First-principles data

| Formula | Symmetry | Theory | Remark | Energy relative to the composition-weighted average of HfWO5 and GeWO5 in their Pmma forms [meV per atom] |
|---|---|---|---|---|
| HfGeW2O10 | Pmm2, No. 25 | PET-OMat-S (machine-learned potential) | doubtful: the cell and its end members may not have kept one structure | -8.189 |